First-principles data

| Compound | Symmetry | System | Theory | Remark | Result |
|---|---|---|---|---|---|
| the reaction MoF6* → MoF5* + F* on Mo(110) precovered with 10.7 O per nm² | - | 1.12 nm² cell | harmonic transition-state theory on rev-vdW-DF2 | this method missed its lab check on clean surfaces' barriers; the layer has a lower arrangement that the search missed; the layer rearranges into a higher form than its reference, and a lower one may exist; any barrier to entering the layer is left out | log10 of the reactive sticking coefficient at 300 °C, neglecting site blocking by the layer 0.0 |
| bare monoclinic WO3(001) | - | reaction H2O → OH* + H* (dissociative adsorption), 1.08 nm² cell | ωB97M-V//r2SCAN+rVV10 | not checked against measurements | ΔE_ads before reaction (negative if bound) -1.17 eV; energy change on going from the separated reactants to the product -0.13 eV; energy of reaction from isolated reactants to product, at the best site identified -0.30 eV |
| lone Au ad-atom on Ag(100) | - | - | transition-state theory on r2SCAN+rVV10 | this method missed its lab check on barriers; the prefactor is assumed, and may be tenfold off | single-path rate of place exchange between adatom and surface atom at 25 °C 170 s⁻¹; single-path rate of place exchange between adatom and surface atom at 100 °C 18000 s⁻¹; single-path rate of place exchange between adatom and surface atom at 250 °C 3.7e+06 s⁻¹; single-path rate of place exchange between adatom and surface atom at 400 °C 7.1e+07 s⁻¹ |
| H-covered Ge(001)-2×1, strained by −1.5% in its plane | - | reaction H* + H* → H2(g) (recombinative desorption) at neighbouring atoms of two dimers in one row (Ge-H and Ge-H), 2.48 nm² simulation cell | HSE06-D3(BJ)//r2SCAN+rVV10 | not checked against measurements | ΔE to the non-interacting products (reaction energy) 1.67 eV; reaction energy with products still adsorbed 1.66 eV; energy of desorption of the gaseous product 0.02 eV |
| ZnO (P63mc) with As on 2.78% of the Zn sites (1.2×10²¹ cm⁻³) | - | periodic array of neutral dopants, at the undoped r2SCAN lattice, site symmetry m, no spin-orbit coupling | TASK on r2SCAN geometries | the same calculation in HSE06 missed its lab check; another form is close in energy, and other methods may prefer it | theoretical bandgap shift of the undoped host with the same number of added electrons and a uniform compensating background -0.068 eV; optical gap widening in a charged cell of the undoped host with as many extra electrons and a uniform positive background 1.225 eV; optical mass m_opt with the donors replaced by host atoms and jellium at the same free-electron count 0.458 m0; bare free-carrier plasmon energy of the impurity-free host with the same number of added electrons in jellium 1.88 eV |
| aluminum antimonide (AlSb) | F-43m | stretched along [110], otherwise unconstrained | HSE06 on r2SCAN geometries | on a coarse k-mesh that may miss the band edges | E_g at the highest stress reached with r2SCAN 0.00 eV |
| bixbyite yttrium oxide | - | complex of substitutional N on the O site and substitutional Ge on the Y site, charge q = -2, host site Y (CN 6, d(Y–O) = 2.28 Å) | r²SCAN | such values missed their lab check | initial-state shift in O 1s core-electron binding energy (ΔCEBE) from its perfect-crystal value, for a single atom 2.4 Å from the defect center -0.46 eV; initial-state shift in O 1s core-electron binding energy (ΔCEBE) from its perfect-crystal value, for a single atom 2.5 Å from the defect center -0.71 eV; initial-state shift in O 1s core-electron binding energy (ΔCEBE) from its perfect-crystal value, for a single atom 3.1 Å from the defect center -0.91 eV; initial-state shift in O 1s core-electron binding energy (ΔCEBE) from its perfect-crystal value, for a single atom 3.2 Å from the defect center -1.03 eV; initial-state shift in O 1s core-electron binding energy (ΔCEBE) from its perfect-crystal value, for a single atom 3.4 Å from the defect center -0.48 eV; initial-state shift in O 1s core-electron binding energy (ΔCEBE) from its perfect-crystal value, for a single atom 3.6 Å from the defect center -0.50 eV |
| Au(111) (clean surface) | - | ordered monolayer of the carboxylic acid C3H6O2 (R-COOH → RCOO* + ½ H2, R = ethyl), 4.58 molecules/nm², 1 per cell | optB88-vdW on rev-vdW-DF2 geometries | not checked against measurements; noisy by about 0.05 eV; without the herringbone reconstruction | substrate workfunction (WF) before SAM deposition 5.46 eV |
| clean (110)-oriented InAs surface | - | C atom (in CH3; bonded to 3 H, and to In of the surface) of the adsorbed product of the step AlMe3 → AlMe2* + Me*, adsorbate coverage of 0.64 per nm² | HSE06 ΔSCF on r2SCAN+rVV10 geometries | not checked against measurements; the product may have lower forms | C 1s binding energy shift relative to C bonded to 3 H and Al in gas-phase trimethylaluminum -1.79 eV |
| C_O-H complex near the a-Al2O3/a-InGaZnO4 interface | - | 1.2 Å into the a-InGaZnO4 from interface 1 | r²SCAN | one site in one model; one charge is only metastable; the glass itself may hold the carrier; the passivant doesn't stay bonded at the defect; includes a wider rearrangement of the stack; the same calculation in HSE06 missed its lab check | E_t − E_v (+3/+2), a-InGaZnO4 2.37 eV; E_t − E_v (+2/+1), a-InGaZnO4 1.59 eV |
| 4H-silicon carbide | - | complex of interstitial H and substitutional Ti on the Si site, 4H polytype, charge -1, on the Si site with 4 C at 1.88 to 1.89 Å, atom: Ti with 1 H at 1.74 Å and 4 C at 2.02 to 2.09 Å, part of the defect | PBEsol ΔSCF on r2SCAN geometries | such values missed their lab check, which had only other elements | Ti 2p XPS chemical shift vs. Ti on the Si site (q = 0) -0.49 eV |
| alpha-alumina | R-3c | interstitial Ni, total spin moment of 1 μB in the -1 charge state and 0 μB in the -2 charge state | r²SCAN | one charge is never the lowest (negative U); one vibration describes it poorly; from an extrapolated curve; such values missed their lab check | Huang–Rhys factor in charge state -2, starting from the geometry of charge state -1 32 |
| zircon-type ZrSiO4 | - | complex of an O vacancy and substitutional Al on the Si site, net charge +1 e | r²SCAN | such values missed their lab check | O 1s binding-energy shift from the defect-free crystal in the initial-state approximation (average of 2 atoms 3.8 Å from the defect center) 0.35 eV; initial-state shift in Si 2p core-electron binding energy (ΔCEBE) from its perfect-crystal value, for a single atom 4.0 Å from the defect center 0.39 eV; initial-state shift in Si 2p core-electron binding energy (ΔCEBE) from its perfect-crystal value, for a single atom 5.1 Å from the defect center 0.47 eV; initial-state shift in O 1s core-electron binding energy (ΔCEBE) from its perfect-crystal value, for a single atom 5.3 Å from the defect center 0.70 eV; initial-state shift in O 1s core-electron binding energy (ΔCEBE) from its perfect-crystal value, for a single atom 5.5 Å from the defect center 0.57 eV |
| rhodium (Rh) | Fm-3m | cleavage along a (111) plane doped with Os at Rh sites, osmium sheet concentration 4.0/nm², equivalent to 1 in every 4 primitive planar cells, neutral supercell, split at an interlayer distance of 2.19 Å | PBEsol on rescaled r2SCAN geometries | the same calculation in r2SCAN missed its lab check; may be of another magnetic state | relaxed ΔW_sep per Os atom (bulk-to-surface E_seg, negative if embrittling) 0.37 eV; relative change in relaxed W_sep vs. the pure crystal 4.9 % |
| zirconium disilicide (ZrSi2) | Cmcm | K diffusion by exchange with a vacancy, substitutional on the Si site, bound to V_Si, lattice parameters c < a < b, chemical-potential bounds set by elemental phases or spontaneous vacancies, no competing compounds | RPBE on r2SCAN geometries | the same calculation in r2SCAN missed its lab check; diffusion in real samples may be far faster | Zr-rich activation energy for diffusion via equilibrium vacancies 0.75 eV; Si-rich activation energy for diffusion via equilibrium vacancies 1.58 eV |
| bond scission in Ru(PF3)5* to give Ru(PF3)4* and PF3* on Ru(0001) with a pre-existing NH adlayer of density 5.7 nm⁻² | - | periodic surface cell of 1.59 square nanometres | harmonic transition-state theory on RPBE//rev-vdW-DF2 | only an estimate, as no saddle converged; may be too fast, as any rise to the separated fragments isn't counted | log10 of the reactive sticking coefficient at 300 °C, neglecting site blocking by the layer -19.4 |